{"formula": "SrNi3Ge2", "sg": "P63/mmc", "xc": "HISS", "calculated band-gap energy [eV]": 0.00}
{"formula": "InAu2Sb", "sg": "P4/mmm", "xc": "r2SCAN+SOC", "calculated band-gap energy [eV]": 0.00}
{"formula": "BaMgBiF", "sg": "P4/nmm", "case": "(100) surface, 11.6 Å film", "xc": "DFT (PBEsol)", "E_surf [J m⁻²]": 0.62}
{"formula": "BiF2Sr2(101) slab", "sg": "I4/mmm", "case": "15.5 Å slab", "xc": "r2SCAN+SOC", "remark": "doubtful", "E_vac − EF [eV]": 2.18}
{"formula": "Mg2SiO4", "sg": "P-3m1", "xc": "PBEsol0", "calculated band-gap energy [eV]": 7.46, "experimental value": "Mg2SiO4 (forsterite, Pnma): band gap = 8.4 eV (single crystal)"}
{"formula": "bridgmanite (magnesium metasilicate)", "case": "molybdenum substituting for magnesium, site fraction 1/8", "xc": "B1WC", "calculated max. energy gap near EF [eV]": 3.372, "calculated HOMO-LUMO energy gap ΔEHL [eV]": 3.372, "total spin magnetic moment of the cell [Bohr magnetons]": 2, "maximum site-projected spin moment [Bohr magnetons]": 1.728, "experimental value": "undoped MgSiO3 (enstatite, Pbca): band gap = 8.8 eV (300 K, normal-incidence specular reflectance)"}
{"formula": "PtZnC4N4", "sg": "P42/mcm", "case": "P substituting for C, 1 in 16", "xc": "DFT (r2SCAN)", "cell parameter a [Å]": 5.378, "unit cell dimension c [Å]": 13.58, "⟨dNN⟩ at the dopant site [Å]": 1.490, "volumetric strain based on volume per atom [%]": 1.823}
{"formula": "Ir7Ta", "sg": "Fm-3m", "case": "neutral vacant iridium site (next to 10 Ir and 2 Ta), cell size N_atoms = 32", "xc": "DFT (PBEsol)", "density of states within about 0.4 eV of the Fermi energy [states/eV per atom]": 0.788}
{"formula": "AuNPtSr2", "sg": "P4/mmm", "xc": "LAK", "density of states within about 0.4 eV of the Fermi energy [states/eV per atom]": 0.426}
{"formula": "Co2Ag3Al3", "sg": "Cm", "case": "(010) surface, 5.7 Å film", "xc": "DFT (PBEsol)", "density of states within about 0.2 eV of the Fermi energy [states/eV per atom]": 0.646, "degree of spin polarisation around EF [%]": -24.62, "maximum site-projected spin moment [Bohr magnetons]": 1.194}
{"formula": "BaO6PbZr2", "sg": "Cm", "case": "neutral vacant oxygen site (site 3 of 4), cell size N_atoms = 30", "xc": "LC-ωPBE", "remark": "doubtful", "calculated max. energy gap near EF [eV]": 6.408}
{"formula": "2H-CuO2Y", "sg": "P6_3/mmc", "xc": "vdW-DF3-opt1", "calculated band-gap energy [eV]": 2.76, "experimental value": "CuO2Y (phase not stated): optical gap = 3.5 eV"}
{"formula": "GaMgPt2", "sg": "I4/mmm", "case": "neutral vacant magnesium site, cell size N_atoms = 32", "xc": "hybrid DFT (HSE06)", "density of states within about 0.4 eV of the Fermi energy [states/eV per atom]": 0.180}
{"formula": "CrGeMn2N", "sg": "I4/mcm", "xc": "hybrid DFT (HSE06)", "density of states within about 0.2 eV of the Fermi energy [states/eV per atom]": 0.242, "degree of spin polarisation around EF [%]": -22.99, "maximum site-projected spin moment [Bohr magnetons]": 2.983}
{"formula": "Ta6V7(10-11) slab", "sg": "R-3m", "case": "12.8 Å slab", "xc": "DFT (PBEsol)", "E_vac − EF [eV]": 4.11}
{"formula": "PtSc", "case": "(110) film, ~14 Å thick, outermost Pt replaced by Pd", "xc": "GAM", "E_vac − EF [eV]": 3.49}
{"formula": "AgCu5Ti4", "sg": "Cmmm", "xc": "r2SCAN+D3(BJ)-ATM", "net magnetization [μB/atom]": 0.29}
{"formula": "ordered HfTa1.5Nb0.5C3", "sg": "P-1", "case": "neutral tantalum antisite on the hafnium site, cell size N_atoms = 24", "xc": "PBEsol+DMFT", "largest long-lived d-shell local moment in the paramagnetic state [Bohr magnetons]": 0.075, "largest instantaneous d-electron local moment [Bohr magnetons]": 1.658}
{"formula": "BaSb", "sg": "P-62m", "case": "potassium substituting for barium (site 2 of 2), site fraction 1/18", "xc": "rev-vdW-DF2", "calculated HOMO-LUMO energy gap ΔEHL [eV]": 0.000}
{"formula": "KScSe2(11-20) slab", "sg": "R-3m", "case": "5.9 Å slab", "xc": "hybrid DFT (HSE06)", "calculated band-gap energy [eV]": 2.23}
{"formula": "Co2SnU2", "sg": "P4/mbm", "xc": "SevenNet-0 (machine-learned potential)", "cell volume per atom [Å³/atom]": 18.3}
{"formula": "O7Si2V2", "sg": "Fd-3m", "case": "chlorine substituting for oxygen (next to 2 Si), site fraction 1/28", "xc": "DFT (r2SCAN)", "calculated max. energy gap near EF [eV]": 0.604, "calculated HOMO-LUMO energy gap ΔEHL [eV]": 0.000}
{"formula": "Hf5Sb2Sn(101) slab", "sg": "I4/mcm", "case": "5.0 Å slab", "xc": "DFT (r2SCAN)", "E_surf [J m⁻²]": 1.19}
{"formula": "BiTeU", "sg": "P4/nmm", "xc": "PET-OMat-S (machine-learned potential)", "ΔHf [eV/atom]": -0.39}